Calculated properties

formula & space group & functional & largest atomic magnetic moment [μ_B] & net magnetization [T] & energy of the lowest non-ferromagnetic order relative to the ferromagnetic state [meV per magnetic atom] \\
\hline
NaCoTaO4 & No. 12 & r2SCAN+U & 2.53 & 0.00 & -90 \\